DFT results

PdLaSb (P6_3mc); DFT (r2SCAN); DOS(EF)/(mean DOS on the emptier side): 0.35; avg. density of states g(E) (emptier side): 0.40 per eV per atom
NaTaSe3 (Cmc21); DFT (r2SCAN); DOS(EF)/(mean DOS on the emptier side): 0.33; avg. density of states g(E) (emptier side): 0.25 per eV per atom
Ti8W3Rh5 (Pm-3m); DFT (r2SCAN); DOS(EF)/(mean DOS on the emptier side): 0.31; avg. density of states g(E) (emptier side): 0.91 per eV per atom
La3Pd5Si (Imma); DFT (r2SCAN); DOS(EF)/(mean DOS on the emptier side): 0.91; avg. density of states g(E) (emptier side): 0.52 per eV per atom
CsTaTe3 (Cmc21); DFT (r2SCAN); DOS(EF)/(mean DOS on the emptier side): 0.46; avg. density of states g(E) (emptier side): 0.57 per eV per atom
Ga2Ru3W (P-3m1); DFT (r2SCAN); DOS(EF)/(mean DOS on the emptier side): 0.050; avg. density of states g(E) (emptier side): 0.46 per eV per atom
ZnRhLa (Pnma); DFT (r2SCAN); DOS(EF)/(mean DOS on the emptier side): 1.04; avg. density of states g(E) (emptier side): 0.47 per eV per atom
OsMoWTi (F-43m); DFT (r2SCAN); DOS(EF)/(mean DOS on the emptier side): 0.41; avg. density of states g(E) (emptier side): 0.66 per eV per atom
Cu4BaAs2 (R-3m); DFT (r2SCAN); DOS(EF)/(mean DOS on the emptier side): 1.14; avg. density of states g(E) (emptier side): 0.19 per eV per atom
Sn3Pt2Sc3Li3 (Imm2); DFT (r2SCAN); DOS(EF)/(mean DOS on the emptier side): 0.67; avg. density of states g(E) (emptier side): 0.30 per eV per atom